Computed values

Formula	Space group	System	Functional	Remark	Result
zinc-blende InP	F-43m	Be on In's site next to S on P's site, charge 0, atom: Be with 3 P at 2.22 Å and 1 S at 2.36 Å, part of the defect	r²SCAN	-	ground-state partial charge on beryllium from Bader analysis 1.58 e
W(NtBu)2(NMe2)2 adsorbed on bare Pd(111)	-	not dissociated, surface concentration 0.61E14 cm-2	rev-vdW-DF2	-	shortest N-Pd bond length between adsorbate and surface 2.13 Å
freestanding (100)-oriented antipolar Pbca HfO₂ thin film with a thickness of 6 cation layers	-	indexed in a 10.0 × 5.2 × 5.0 Å basis, double-sided NH₃ adsorption, 2 per side per 26 Å² cell	r²SCAN+rVV10	not checked against measurements	γ_surf (mean of both faces, relative to the crystal and free NH3 at 0 K) 0.56 J m-2; excess energy over the bulk monoclinic (P21/c) polymorph and free NH₃ molecules at 0 K 176.5 meV per cation
A-type La₂O₃	-	Sr(La)–Y(La) complex, charge 0, spin 1/2, about C1 symmetry, nucleus: La with 7 O at 2.37 to 2.76 Å, 4.42 Å from the atom with the most spin	PBEsol on HSE06 geometries	a lower, rearranged state exists	integrated spin magnetization in the atom's Voronoi volume 0.003 electrons
amorphous InGaZnO_x (In/Ga/Zn molar ratio 2/1/3)	-	O atom (neighbours Zn at 1.91 Å (which has 4 O), In at 2.06 Å (5 O), In at 2.14 Å (4 O); 3.15 Å from the defect) at an O vacancy (charge 0; the missing O was bonded to 1 In and 3 Zn; nearest metals In at 1.4 Å, Zn at 1.9 Å, Zn at 2.0 Å, Zn at 2.2 Å and Zn at 3.2 Å)	r²SCAN	such values missed their lab check; a learned potential made the glass	¹⁷O quadrupolar coupling constant C_Q 4.87 MHz; η (EFG) 0.39
amorphous indium gallium oxide with an atomic In:Ga ratio of 1:5	-	O atom (neighbours Ga at 1.77 Å (which has 4 O), Ga at 1.78 Å (4 O); 3.11 Å from the defect) at interstitial H (charge -1; as H on metal; nearest metals Ga at 1.5 Å, In at 2.5 Å, Ga at 2.8 Å, Ga at 2.9 Å and Ga at 3.2 Å)	LAK on r²SCAN geometries	such values missed their lab check; a learned potential made the glass; usually not the lowest form at this charge	¹⁷O quadrupolar coupling constant C_Q -5.74 MHz; η (EFG) 0.49
W(110) (clean)	-	band of the Mo-O stretch of O bonded to Mo and two W (mixed with the symmetric W-O stretch of O bonded to Mo and two W; one mode per cell) at the reacting site after the step MoO2Cl2 → MoO2Cl* + Cl*, supercell cross-section 1.1 nm²	GGA-PBEsol	not checked against measurements; the product may have lower forms	out-of-plane IR intensity per cell 0.0 km/mol
otherwise H-passivated C(110) diamond surface	-	reaction B(CH3)3(g) → B(CH3)2* + CH3* (dissociative adsorption) at two bonded surface atoms (bare C and bare C), periodic surface cell, 1.07 nm²	r²SCAN+rVV10	-	r(B-C), bond formed, in the product geometry 1.70 Å; d(C-C) of the new bond, product 1.58 Å
BaTiO₃ perovskite, 2 Ba replaced by K and 2 Ti replaced by Ta, 8 formula units	-	a single stress-free quasirandom cell with Cm symmetry, pseudocubic lattice constants a ≤ b ≤ c	LDA	the same calculation in PBEsol on the r2SCAN+rVV10 structure missed its lab check	ion-clamped dielectric constant in the a direction 5.96; ε_∞ along b 5.96; c-axis electronic dielectric constant 5.75
amorphous InGaZnO_x (In/Ga/Zn molar ratio 1/3/6)	-	Zn atom (bonded to 4 O; 3.33 Å from the defect) at an O vacancy (charge +2; the missing O was bonded to 2 Ga and 1 Zn; nearest metals Ga at 1.6 Å, Ga at 2.0 Å, Zn at 2.4 Å, Ga at 3.3 Å and Zn at 3.3 Å)	HSE06 on r²SCAN geometries	such values missed their lab check; a learned potential made the glass; includes a lasting rearrangement of the glass	C_Q(⁶⁷Zn) 39.8 MHz
BN	F-43m	Cu on B's site, charge 0, spin 1, about C2v symmetry, nucleus: N with 3 B at 1.49 to 1.53 Å and 1 Cu at 1.79 Å, 1.79 Å from the atom with the most spin, mean of 2 alike	HSE	-	¹⁴N isotropic hyperfine coupling constant 3.19 MHz; ¹⁴N dipolar HFCC A_dip (A∥ = A_iso + 2A_dip) 3.48 MHz; ¹⁴N nuclear quadrupole coupling constant -1.53 MHz; quadrupole asymmetry parameter 0.05; integrated spin magnetization in the atom's Voronoi volume 0.129 electrons; PAW-sphere s spin population of the atom 0.004 electrons
bare Si(001)-2×1 surface	-	reaction PH3(g) → PH2* + H* (dissociative adsorption) at neighbouring atoms of two dimers in one row (bare Ge and bare Ge), periodic surface cell, 2.36 nm²	rev-vdW-DF2//r²SCAN+rVV10	r2SCAN+rVV10 missed its lab check on barriers; a state with two lone dangling bonds may have a lower, spin-polarized form; the adsorbed state is at another site	activation barrier relative to the adsorbed state 0.86 eV